DFT results

| crystal | space group | theory | remark | result |
|---|---|---|---|---|
| BaAg2SiS2Te2 | C2 | PBEsol | - | theoretical band gap 0.5 eV |
| SO2Cl2 | Fdd2, No. 43 | optB88-vdW | - | volume 21 Å³/atom |
| BAl6Sb6As | R3m, No. 160 | HSE06 | doubtful: the gap is so narrow that the bands may be inverted | electron effective mass 0.09 m_e |
| Cs3RbAg2Bi2 | Pm, No. 6 | PET-OMat-S+D3(BJ) (machine-learned potential) | - | volume 42 Å³/atom |